DFT results

## hexagonal Ti3FeAl3Si2 (space group #189)
r²SCAN results
largest local spin moment inside an integration sphere: 1.18 μ_B